DFT results

We ran r2SCAN+rVV10 on the band of the N-C stretch of CH2 bonded to C and N (mixed with the N-C stretch of CH3 bonded to N; skeletal bend at Hf bonded to three N and two O; the higher in wavenumber of 2 such; one mode per cell) at the reacting site after the step O-H* + Hf(NEtMe)4 → O-Hf(NEtMe)3* + HNEtMe on α-cristobalite SiO2(101) with 4.9 single silanols per nm² (1.6 nm² cell) (remark: not checked against measurements; the product may have lower forms) and found that its IR intensity per cell from the dynamic dipole normal to the surface is 25 km/mol.
We ran PBEsol on the band of the symmetric C-H stretch of CH3 bonded to O (3 modes per cell) at the reacting site after the step N-H* + Hf(OMe)4 → N-Hf(OMe)3* + MeOH on (0001) surface of β-Si3N4 bearing 6.0 NH2 and 6.0 NH per square nanometer (A_cell = 1.5 nm²) (remark: not checked against measurements; the product may have lower forms) and found that its IR intensity per cell from the dynamic dipole normal to the surface is 110 km/mol.
We ran r2SCAN+rVV10 on the band of the O-H stretch of OH bonded to Si (one mode per cell) at the reacting site after the step O-H* + MoO2Cl2 → O-MoO2Cl* + HCl on Si(100)-(2×1), with one OH and one H on each dimer, and every OH on the same side of the row (1.2 nm² cell) (remark: not checked against measurements; this method's intensities are noisy on Si and Ge, and weak ones by twofold or more; the product may have lower forms) and found that its IR intensity per cell from the dynamic dipole normal to the surface is 23 km/mol.
When the band of the bend of OH bonded to two Al (the 3rd highest in wavenumber of 3 such; one mode per cell) at the reacting site before the step O-H* + SiCl4 → O-SiCl3* + HCl on OH-terminated α-Al2O3(0001) with 15.3 bridging OH nm⁻² (A_cell = 1.4 nm²) is calculated with rev-vdW-DF2 (remark: not checked against measurements; less sure, as it couples to atoms that were held), the IR intensity per cell from the dynamic dipole normal to the surface is 5.9 km/mol.
When the band of the O-H stretch of hydrogen-bonded OH bonded to two Hf (the higher in wavenumber of 2 such; one mode per cell) at the reacting site before the step (O)2HfCl2* + H2O → (O)2HfCl(OH)* + HCl (earlier: HfCl4 binds at O-H and loses Cl as HCl, then the grafted group loses Cl as HCl to another O-H) on hydroxylated m-HfO2(-111) (2.3 terminal OH and 2.3 μ-OH per nm²) (A_cell = 1.3 nm²) is calculated with PBEsol (remark: not checked against measurements; rough, from few k-points), the in-plane IR intensity per cell (x + y) is 1500 km/mol.